Simulation summary

crystal  symmetry  functional  remark  bulk modulus K [GPa]
InAl4N5  No. 82  DFT-PBEsol  -  186
Na2LaSbTe3S  Pm  DFT-PBEsol  -  29
Li2Cd2Ti  No. 83  SevenNet-0 (machine-learned potential)  -  36
Ca2Zn11CuGe4  No. 139  DFT-PBEsol  -  79
La2AsSe  I41/amd  PET-OMAD-S (machine-learned potential)  -  76
Co2AgCu4  R3m  PET-OMat-S (machine-learned potential)  -  142
Pd6SiSb2  No. 189  MACE-MPA-0 (machine-learned potential)  -  133
ZrIr2Ni  P4/mmm  DFT-PBEsol  -  259
La4RuAu3  No. 25  PET-OMAD-S (machine-learned potential)  doubtful: it relaxed to a cell whose proportions differ from the given one's by over 8%  68
SnGeIn4Te8  No. 12  rVV10  -  34
AgIn2AsTe2  No. 119  DFT-r2SCAN  -  41
LaZn2GeC  Cmcm  PET-OMAD-S (machine-learned potential)  -  89
CoCu3Sn6  No. 14  DFT-PBEsol  -  82
La3NiCu3  No. 12  PET-OMat-S (machine-learned potential)  -  55
CoNiB2  C2/m  DFT-r2SCAN  -  298
CaIrB  No. 12  DFT-PBEsol  -  103